First-principles data

## gaseous Nb(NH2)2⁻, triplet, anion of: diamidoniobium
ωB97X-D3(BJ) results
Nb Hirshfeld charge: -0.32 e
partial charge carried by each NH₂ moiety in the Hirshfeld scheme: -0.34 e
Hirshfeld spin population ρ_spin(Nb): 1.99
ρ_spin(Hirshfeld) per NH₂ ligand: 0.00

## gaseous NbCl5(NH3)⁺, doublet, cation of: amminepentachloroniobium
ωB97X-D3(BJ) results
Nb Hirshfeld charge: 0.75 e
minimum Hirshfeld charge on a single Cl atom: -0.04 e
most positive Cl net atomic charge by Hirshfeld partitioning: 0.03 e
partial charge carried by the NH₃ ligand in the Hirshfeld scheme: 0.28 e
Hirshfeld spin population ρ_spin(Nb): 0.01
minimum Hirshfeld atomic spin population ρ_s(Cl): 0.00

## gaseous NbF3Cl2⁻, doublet, anion of: dichlorotrifluoroniobium
ωB97X-D3(BJ) results
Nb Hirshfeld charge: 0.73 e
minimum Hirshfeld charge on a single F atom: -0.31 e
most positive F net atomic charge by Hirshfeld partitioning: -0.29 e
Hirshfeld atomic charge of each Cl: -0.41 e
Hirshfeld spin population ρ_spin(Nb): 0.82
minimum Hirshfeld atomic spin population ρ_s(F): 0.00

## gaseous NbFCl2⁻, quartet, anion of: dichlorofluoroniobium
ωB97X-D3(BJ) results
Nb Hirshfeld charge: 0.23 e
F Hirshfeld charge: -0.38 e
Hirshfeld atomic charge of each Cl: -0.43 e
Hirshfeld spin population ρ_spin(Nb): 2.73
Hirshfeld spin population ρ_spin(F): 0.07
Hirshfeld atomic spin population of each Cl: 0.10

## gaseous Nb(OEt)⁻, quartet, anion of: ethoxoniobium
ωB97X-D3(BJ) results
Nb Hirshfeld charge: -0.58 e
partial charge of the coordinated ethoxy group in the Hirshfeld scheme: -0.42 e
Hirshfeld spin population ρ_spin(Nb): 2.92
Hirshfeld ρ_spin(OEt): 0.08

## gaseous NbCl⁺, quartet, cation of: niobium monochloride
ωB97X-D3(BJ) results
Nb Hirshfeld charge: 1.01 e
Cl Hirshfeld charge: -0.01 e
Hirshfeld spin population ρ_spin(Nb): 2.97
Hirshfeld spin population ρ_spin(Cl): 0.03